| crystal | case | method | remark | result |
|---|---|---|---|---|
| the reaction Ru(Me-amd)* → Ru(CH3NC(CH3)NCH2)* + H* on Ru(10-11) | Me-amd: N,N'-dimethylacetamidinate | rev-vdW-DF2 | - | C-H bond length in the transition state (breaking bond) 1.45 Å; magnitude of the imaginary frequency at the transition state in the rigid-slab approximation 886 cm^-1; net Bader charge of the adsorbate at the transition state -0.31 e; zero-point vibrational energy correction to the forward reaction barrier -0.14 eV |
| perovskite-structured KNbO3 | (001) layer biaxially strained by -3%, P4mm space group, pseudocubic a axis no longer than b | PBEsol on r2SCAN+rVV10 geometries | not checked against measurements | a-axis Born effective charge averaged over the O atoms -3.32 e; average Z*_bb(O) -3.32 e; mean Z*_cc(O) -2.35 e |
| the reaction SiHF* → SiF* + H* on Si-terminated TaSi2(10-12) | - | harmonic transition-state theory on r2SCAN+rVV10//rev-vdW-DF2 | the same calculation in rev-vdW-DF2 missed its lab check on barriers; the surface itself rearranges | log10 k_fwd (s⁻¹) at 200 °C 12.6; log10 k_fwd (s⁻¹) at 300 °C 12.7; log10 k_fwd (s⁻¹) at 400 °C 12.8 |
| EtCp/Rh(111) | surface cell area 1.57 nm² | r2SCAN+rVV10//rev-vdW-DF2 | not checked against measurements; a forced packing, past saturation; the slab's lower magnetic state isn't used | integral formation energy per adsorbate at 3.8 nm⁻², CH4(g)/H2(g) references 6.56 eV |